DFT results

Formula	Space group	Case	Theory	Remark	Result
ordered W0.5Mo0.5O3	Pm	substitutional niobium impurity at the tungsten site (Nb_W), on 1 of 4 sublattice sites	rVV10	doubtful	total magnetization of the cell 0.329 Bohr magnetons; maximum spin magnetic moment on a single atom 0.029 Bohr magnetons
β-InSe	-	substitutional germanium impurity at the indium site (Ge_In), on 1 of 16 sublattice sites	LDA	doubtful	total magnetization of the cell 0.207 Bohr magnetons; maximum spin magnetic moment on a single atom 0.021 Bohr magnetons
cubic BAs	-	neutral arsenic interstitial (As_i), periodic cell with 32 atoms	PBE+D3(BJ)	doubtful: the moment doesn't fit the electron count, so bands are partly filled on this k-mesh	total magnetization of the cell 0.776 Bohr magnetons; maximum spin magnetic moment on a single atom 0.093 Bohr magnetons
ordered W0.5Mo0.5Se2	P-3m1	substitutional antimony impurity at the tungsten site (Sb_W), on 1 of 6 sublattice sites	LDA	doubtful	total magnetization of the cell 0.000 Bohr magnetons; maximum spin magnetic moment on a single atom 0.000 Bohr magnetons
FeOCl	P2/c	S substituting for Cl, 1 in 12	rVV10	doubtful	total magnetization of the cell 0.000 Bohr magnetons; maximum spin magnetic moment on a single atom 3.330 Bohr magnetons
CaO	I4/mmm	Na substituting for Ca, under +3% of biaxial strain in the (001) plane, 1 in 16	r2SCAN	doubtful: the moment doesn't fit the electron count, so bands are partly filled on this k-mesh	total magnetization of the cell 0.542 Bohr magnetons; maximum spin magnetic moment on a single atom 0.099 Bohr magnetons
tetragonal BaO2	I4/mmm	Na substituting for Ba, 1 in 8	PBEsol	-	total magnetization of the cell 0.993 Bohr magnetons; maximum spin magnetic moment on a single atom 0.081 Bohr magnetons
Li1 N3 Na2 O6	Cm	neutral vacancy on the oxygen sublattice (V_O) (site 1 of 2), periodic cell with 24 atoms	PBEsol	-	total magnetization of the cell 2 Bohr magnetons